* Cs$_2$HgF$_5$ (space group #123), Al on the Hg site (Al$_{\mathrm{Hg}}$), 1 out of 4: HSE06 hybrid DFT (remark: doubtful: the cells may differ in a second way, such as a distortion that only some of them made, so their differences needn't come from the stated change) density of states within about 0.4 eV of the Fermi energy 0.253 states/eV per atom
* AuAg3 (space group C2/m), (010) surface, 8.6 Å film: SOGGA vacuum work function 4.4 eV
* In$_3$Ga$_2$AlN$_3$As$_3$ (space group #8): WC (remark: doubtful: it includes the strain energy of another functional's geometry) enthalpy of formation -0.1 eV/atom
* MgNb2S4 (space group Pnnm), neutral Nb-on-Mg antisite, 28-atom cell: DFT (PBEsol) (remark: doubtful: a missing or small moment may come from starting with too little spin, or none) calculated E$_{LUMO}$ − E$_{HOMO}$ 0.000 eV
* BaRh$_4$Sn$_6$ (space group #121), (001) facet, t$_{film}$ = 9.6 Å: r2SCAN meta-GGA average distance from each atom to its closest neighbor 2.685 Å, distance between the top and bottom atomic planes of the slab 8.901 Å, closest atom–atom distance 2.559 Å
* Zr$_2$PtGe (space group #11), (010) facet, t$_{film}$ = 3.9 Å: HSE06 hybrid DFT calculated energy gap 0.0 eV
* BaVF$_6$ (space group #166), (11$\bar{2}$0) facet, t$_{film}$ = 11.1 Å: HISS calculated energy gap 4.3 eV
* Rh$_4$PdAl$_5$ (space group #123), neutral antisite Pd on the Rh sublattice (Pd$_{\mathrm{Rh}}$) (site 2 of 2), 40-site supercell: r²SCAN+SOC density of states within about 0.4 eV of the Fermi energy 0.316 states/eV per atom
* NiCu3 (space group I4/mmm), (100) surface, 3.6 Å film: r²SCAN+rVV10 vacuum work function 4.9 eV
* ZrTa$_2$ (space group #194), (10$\bar{1}$0) facet, t$_{film}$ = 9.6 Å: DFT-LDA density of states within about 0.2 eV of the Fermi energy 1.312 states/eV per atom
* Ba$_2$CaMgGe$_2$ (space group #26): PET-OMAD-S (machine-learned potential) enthalpy of formation -0.6 eV/atom
* Cr$_2$AlC (space group #166), (11$\bar{2}$0) facet, t$_{film}$ = 4.2 Å: DFT (PBEsol) surface energy γ 2.9 J/m2